Computed values

We ran GGA-PBEsol on AlSb3Nb4O16 (P1) (remark: doubtful: the cell isn't fully relaxed) and found that its softest optical mode frequency at q = 0 (negative if unstable) is 57.71 1/cm, its direction-averaged optical dielectric constant is 5.663 and its mean long-wavelength refractive index is 2.380.
When SrCaPt3Zn (R3m) (at 5 GPa) is calculated with HSE, the softest optical mode frequency at q = 0 (negative if unstable) is 83.94 1/cm.